1. (2-1-13)-oriented NaLiZr$_4$N$_6$ surface (space group P3$_1$12, No. 151): DFT (r2SCAN) surface energy 1.3 J/m²
2. NdCuGe (space group P63/mmc): DFT (r2SCAN) bulk modulus 89 GPa
3. La$_5$Cu$_3$Ga$_2$Si$_3$BrF (space group R3m, No. 160): r2SCAN+rVV10 mean surface energy of the equilibrium shape 0.70 J/m², share of the equilibrium shape on its main form of face 62 %, flatness of the equilibrium shape 3.31, elongation of the equilibrium shape 1, sphericity of the equilibrium shape 0.73, formation energy of a 5 nm particle -1.015 eV per atom
4. Hf$_4$PbC$_3$Bi (space group P2/m, No. 10): DFT (r2SCAN) formation energy -0.8 eV per atom
5. LiSc2Te4 (space group C2/m), (001) surface: RPBE adsorption energy of CO by RPBE -0.28 eV
6. Ni$_2$Sn (space group P6$_3$/mmc, No. 194): DFT (PBEsol) shear modulus 43 GPa, Young's modulus 120 GPa
7. LiB4N4 (space group C2/m): r2SCAN+rVV10 volume 9 Å³ per atom
8. Na$_4$Fe$_3$Ge$_3$O$_{12}$Cl (space group P-43n, No. 218): r2SCAN+U+rVV10 shear modulus 17 GPa, Young's modulus 45 GPa
9. (101)-oriented ZrAs$_2$ surface (space group Pnnm, No. 58): DFT (r2SCAN) surface energy 1.1 J/m²
10. Y$_8$ZrN$_{11}$ (space group P4/mmm, No. 123): DFT (r2SCAN) volume 15 Å³ per atom
11. ZrVCu4 (space group F-43m), (111) surface: DFT (r2SCAN) surface energy 1.9 J/m²
12. Ag23InBAs7S32 (space group Cm): r2SCANh formation energy -0.2 eV per atom
13. La$_3$Ag$_3$Sb$_4$ (space group I-43d, No. 220): r2SCAN+rVV10 density 7.72 g/cm³, energy above competing phases 46 meV/atom, cohesive energy 4.23 eV/atom
14. Si$_{36}$B$_2$C$_{33}$O (space group P31m, No. 157): hybrid DFT (HSE06) theoretical band gap 1.6 eV
15. Zr2Nb2C3As (space group P63/mmc): DFT (r2SCAN) shear modulus 141 GPa, Young's modulus 349 GPa
16. HgZnSnGeP$_4$ (space group I-4, No. 82): r2SCAN+rVV10 density 5.43 g/cm³, energy above competing phases 26 meV/atom, cohesive energy 3.16 eV/atom